First-principles data

Sr3Y3ScTe8 (space group R-3m) by r²SCAN+rVV10 -> volume-normalized absorption cross section of a small nanosphere in water (400–700 nm) 6.2 μm²/μm³, volume-normalized absorption cross section of a small nanosphere in water (700–1350 nm) 9.3 μm²/μm³